* monoclinic Cd3GeSe2F6 (C2/m, monoclinic): DFT-r2SCAN volume 17.2 Å³ per atom
* rhombohedral PaPu6O12 (R-3, rhombohedral): r2SCAN+U states at the Fermi level per eV per atom of its element (Pa 6d) 0.014, states at the Fermi level per eV per atom of its element (Pa 5f) 0.11, states at the Fermi level per eV per atom of its element (Pu 6d) 0.018, states at the Fermi level per eV per atom of its element (Pu 5f) 1.85, states at the Fermi level per eV per atom of its element (O 2p) 0.044
* K2CeCrSe4 (P2/m): r2SCAN+rVV10 site moments (Ce) 0.87 μB, site moments (Cr) 3.20 μB
* monoclinic BaGaBi2 (C2/c, monoclinic): r2SCAN+rVV10 states at the Fermi level 0.43 per eV per atom
* orthorhombic Y5BiSb4 (Immm, orthorhombic): r2SCAN+rVV10 electrons per atom (filled shells, Y 4d) 2.0, electrons per atom (filled shells, Bi 6s) 1.6, band centre from the Fermi level (filled shells, Bi 6s) -10.80 eV, electrons per atom (filled shells, Bi 6p) 3.9, band centre from the Fermi level (filled shells, Bi 6p) -2.17 eV, electrons per atom (filled shells, Sb 5s) 1.5
* tetragonal Zr2AuGa (P4/mmm, tetragonal): DFT-r2SCAN resistivity times mean free path along worst axis 25.0 ×10⁻¹⁶ Ω m²
* La4Co3RuSi4 (P-4m2): DFT-r2SCAN mean Bader charge (La) 1.21 e, mean Bader charge (Co) -0.51 e, mean Bader charge (Ru) -1.21 e, mean Bader charge (Si) -0.52 e
* orthorhombic Y6RuAg5 (Cmmm, orthorhombic), 99Ru Mössbauer spectrum: DFT-r2SCAN isomer shift against Ru metal (Ru) 0.05 mm/s, quadrupole coupling (Ru) -0.13 mm/s, field gradient Vzz (Ru) -1.71 ×10²¹ V/m², field gradient's asymmetry (Ru) 0.23
* WMo2 (Fmmm): DFT-r2SCAN formation energy 0.00 eV per atom
* rhombohedral SrPd2Al (R-3m, rhombohedral): DFT-r2SCAN states at the Fermi level 0.41 per eV per atom
* MgIrIn4 (I4/mcm): DFT-r2SCAN field gradient Vzz (Mg) -3.34 ×10²¹ V/m², field gradient's asymmetry (Mg) 0.00, quadrupole coupling size (Mg) 16.1 MHz, highest NQR line (Mg) 4.82 MHz, field gradient Vzz (In) -11.5 ×10²¹ V/m², field gradient's asymmetry (In) 0.73
* trigonal LiPtTeO6 (P-31c, trigonal): DFT-r2SCAN site moments (Pt) 0.24 μB, site moments (O) 0.11 μB
* monoclinic Sc5AsTe5 (C2/m, monoclinic): r2SCAN+rVV10 absorption of a small sphere in water (400 to 700 nm) 11 μm²/μm³, absorption of a small sphere in water (700 to 1350 nm) 7.8 μm²/μm³
* orthorhombic Sr3Sn2Si2 (Immm, orthorhombic): DFT-r2SCAN absorption of a small sphere in water (400 to 700 nm) 10 μm²/μm³, absorption of a small sphere in water (700 to 1350 nm) 13 μm²/μm³
* monoclinic Mo2Cr4Al3C3 (C2/c, monoclinic): DFT-r2SCAN nearest neighbours (Cr–C) 1.97 Å, nearest neighbours (Mo–C) 2.09 Å, nearest neighbours (Cr–Al) 2.64 Å
* monoclinic BiCuS2 (Pm, monoclinic): DFT-r2SCAN field gradient Vzz (Bi) -34.9 ×10²¹ V/m², field gradient's asymmetry (Bi) 0.11, quadrupole coupling size (Bi) 356 MHz, highest NQR line (Bi) 59.2 MHz, field gradient Vzz (Cu) 2.26 ×10²¹ V/m², field gradient's asymmetry (Cu) 0.98